Computed values

r2SCAN+rVV10 run on P63/mmc C(0001) on P-4m2 AlInAs2(100) [zincblende (110)], fit 2 finished: shortest distance across = 3.60 Å, interface dipole = -0.226 eV
r2SCAN+rVV10 run on Im-3m Ta(100) on I4/mmm Ba2ZrS4(001) finished: shortest distance across = 2.44 Å, interface dipole = 1.47 eV
r2SCAN+rVV10 with HSE06 band edges run on platinum silicide (101) (Pnma) on top of YNiBi(110) (F-43m) (remark: this method failed a lab check: a barrier's change between two metals on one substrate) finished: electron barrier = 0.123 eV, hole barrier = 0.0966 eV
r2SCAN+rVV10 with HSE06 band edges run on indium nitride (11-20) (P6₃mc)/lithium hydride (100) (Fm-3m) stack finished: valence offset (film less substrate) = 0.199 eV, conduction offset (film less substrate) = -3.08 eV
r2SCAN+rVV10 with HSE06 band edges run on P-3m1 Pr2O2Se(01-11) on I-42d CuInS2(101) (remark: 4f levels left out) finished: valence offset (film less substrate) = -0.0188 eV, conduction offset (film less substrate) = 1.80 eV
r2SCAN+rVV10 run on gallium fluoride (01-12) (R-3c)/strontium peroxide (001) (I4/mmm) interface finished: work of separation = 0.377 J/m², shortest distance across = 2.52 Å, interface dipole = 0.612 eV
r2SCAN+rVV10 run on potassium magnesium hydride (100) (Pm-3m)/gallium arsenide (100) (F-43m) interface, lattice match 2 finished: shortest distance across = 1.59 Å, interface dipole = -2.95 eV
r2SCAN+rVV10 with HSE06 band edges run on R-3m PdCoO2(0001) on Cm B4C(010) (remark: this method failed a lab check: a barrier's change between two metals on one substrate) finished: electron barrier = 2.37 eV, hole barrier = 1.41 eV
r2SCAN+rVV10 run on molybdenum phosphide (10-11) (P-6m2)/aluminum phosphate (0001) (P3₁21) interface finished: shortest distance across = 1.98 Å, interface dipole = -0.908 eV
r2SCAN with HSE06 band edges run on Ba₃Au/a-Al₂O₃ stack (remark: a learned potential made the glass; doubtful) finished: hole barrier = 5.13 eV
r2SCAN+rVV10 with HSE06 band edges run on antimony telluride (0001) (R-3m)/bismuth telluride (0001) (R-3m) stack finished: valence offset (film less substrate) = 0.513 eV, conduction offset (film less substrate) = 0.463 eV
r2SCAN+rVV10 run on R-3m PtCoO2(0001) on Pm-3m BaZrO3(110), fit 2 (remark: this method failed a lab check: work of separation) finished: work of separation = 2.56 J/m²
r2SCAN+rVV10 run on titanium silicon carbide (0001) (P6₃/mmc)/gold(111) (Fm-3m) interface finished: work of separation = 4.25 J/m², shortest distance across = 2.63 Å, contact potential = -0.383 eV
r2SCAN+rVV10 run on Pm-3m SrMg(100) on P63/mmc Ru(10-10), fit 4 finished: work of separation = 3.23 J/m², shortest distance across = 2.52 Å, contact potential = -1.40 eV
r2SCAN+rVV10 with HSE06 band edges run on strontium telluride (100) (Fm-3m)/cadmium telluride (100) (F-43m) stack finished: valence offset (film less substrate) = -0.420 eV, conduction offset (film less substrate) = 0.486 eV
r2SCAN+rVV10 with HSE06 band edges run on Pnnm CrB4(100) on Imma Zn2SnO4(001) [spinel (100)] (remark: this method failed a lab check: a barrier's change between two metals on one substrate) finished: electron barrier = 0.00391 eV, hole barrier = 2.81 eV
r2SCAN+rVV10 with HSE06 band edges run on P63mc GaN(10-10) on R-3c Al2O3(01-12) finished: valence offset (film less substrate) = 2.00 eV, conduction offset (film less substrate) = -2.99 eV [measured: the interface of GaN with Al2O3: valence band offset = 1.8 eV (in size, film, plasma-enhanced ALD Al2O3, XPS and UPS), conduction band offset = 2 eV (Al2O3's edge is the higher, ALD Al2O3, XPS)]
r2SCAN+rVV10 run on Zr₅Te₄(100) (I4/m)/cadmium selenide (110) (F-43m) interface finished: shortest distance across = 2.95 Å, interface dipole = -0.961 eV
r2SCAN+rVV10 run on Ba₃P₂O₈(0001) (R-3m)/molybdenum disulfide (0001) (P6₃/mmc) interface finished: work of separation = 0.333 J/m², shortest distance across = 3.48 Å, interface dipole = -0.426 eV
r2SCAN+rVV10 with HSE06 band edges run on I-42d AgGaS2(110) on R-3m YOF(0001) finished: valence offset (film less substrate) = 2.27 eV, conduction offset (film less substrate) = -2.12 eV
r2SCAN+rVV10 with HSE06 band edges run on silica(01-11) (P3₂21)/barium fluoride (110) (Fm-3m) stack finished: valence offset (film less substrate) = 0.848 eV, conduction offset (film less substrate) = -0.123 eV
r2SCAN+rVV10 run on titanium diselenide (0001) (P-3m1)/strontium metasilicate (11-1) (C2/c) interface finished: shortest distance across = 1.89 Å, interface dipole = 0.745 eV
r2SCAN+rVV10 run on niobium disilicide (10-10) (P6₂22)/copper gallium diselenide (110) (I-42d) interface finished: shortest distance across = 2.38 Å, interface dipole = -0.983 eV
r2SCAN+rVV10 run on molybdenum disulfide (0001) (P6₃/mmc)/boron(10-11) (R-3m) interface finished: shortest distance across = 1.93 Å, interface dipole = 0.0898 eV
r2SCAN+rVV10 run on ruthenium aluminide (111) (Pm-3m)/rubidium hexachloroplumbate (111) (Fm-3m) interface finished: shortest distance across = 2.52 Å, interface dipole = -0.804 eV
r2SCAN+rVV10 with HSE06 band edges run on I4/mmm BaO2(001) on I-42d ZnSiAs2(100) finished: valence offset (film less substrate) = -2.12 eV, conduction offset (film less substrate) = 0.0419 eV
r2SCAN+rVV10 run on P63/mmc Hf2S(10-10) on Pbcn W2C(101), fit 2 finished: work of separation = 3.72 J/m², shortest distance across = 2.15 Å, contact potential = -0.445 eV
a dielectric-dependent hybrid + SOC run on SrZrₓSn₁₋ₓO₃ (x = 0.25)/BaₓPb₁₋ₓTiO₃ (x = 0.5) heterostructure, coherently strained to (001)-oriented Ba₀.₅Pb₀.₅TiO₃ (remark: this method failed a lab check: barrier for electrons) finished: electron barrier from the first layer into the second = -1.54 eV
r2SCAN+rVV10 with HSE06 band edges run on Fm-3m Pt(110) on R-3c LaAlO3(10-14), fit 2 (remark: this method failed a lab check: a barrier's change between two metals on one substrate) finished: electron barrier = 2.46 eV, hole barrier = 2.79 eV
r2SCAN run on Ni₃Pb/a-SiO₂ stack (remark: a learned potential made the glass) finished: effective work function = 4.12 eV, work function of the parted electrode = 4.07 eV, unrelaxed work of separation = 0.062 J/m²
r2SCAN with hybrid band edges run on a-Sr₀.₆P₀.₄O₁.₆/4H-SiC gate stack (remark: a learned potential made the glass; this method failed a lab check: barrier for electrons) finished: electron barrier = 2.14 eV
r2SCAN+rVV10 run on manganese titanate (01-12) (R-3)/calcium carbonate (10-11) (R-3c) interface, lattice match 2 finished: work of separation = 0.969 J/m², shortest distance across = 1.97 Å, interface dipole = -0.0999 eV